Simulation summary

compound & space group & system & expt. & theory & remark & result \\
\hline
Pt$_{2}$Pd$_{9}$Ag & #123 & neutral O$_{\mathrm{i}}$, cell size N$_{atoms}$ = 24 & - & r2SCAN-L & - & density of states within about 0.4 eV of the Fermi energy 1.399 states/eV per atom \\
AgAlTe$_{2}$ & #31 & - & AgAlTe2 (I-42d): band gap = 2.27 eV & DFT-HSE06 & - & calculated band-gap energy 0.7 eV \\
Ba$_{3}$ScRu$_{2}$O$_{9}$ & #164 & K$_{\mathrm{Ba}}$ (site 1 of 2), 1-in-6 replacement & - & DFT-PBEsol & - & a-axis length 5.656 Å; c-axis lattice parameter 6.913 Å; ⟨d⟩ from the doped site to its 12 NNs 2.831 Å; per-atom volume change ΔV/V$_{0}$ -1.040 % \\
CdZn2Se3 & - & neutral Cd vacancy in a sheet, 36-atom cell & - & DFT-PBEsol & doubtful & workfunction 6.0 eV \\
BeZnTe$_{2}$ & #26 & - & - & WC & doubtful: it includes the strain energy of another functional's geometry & ΔE$_{f}$ -0.4 eV per atom \\
CsCdBiBr6 & P312 & Hg substituting for Cd, 1 in 6 & - & DFT-HSE06 & - & calculated maximum gap around the Fermi energy 3.721 eV; calculated HOMO-LUMO energy gap ΔE$_{HL}$ 3.721 eV \\
Ta$_{2}$WMo$_{5}$N$_{8}$ & #156 & - & - & DFT-HSE06 & - & ΔE$_{f}$ -0.5 eV per atom \\
TlGaS$_{2}$ & #23 & - & - & DFT-PBEsol & doubtful: the cell and its end members may not have kept one structure & TlS–GaS mixing energy (I4/mcm endmembers as reference) 16.21 meV/atom \\